Calculated properties

## double perovskite Ba2MnO6W, (110) surface plane
DFT-r2SCAN results
ΔE_N2* (r2SCAN): -0.10 eV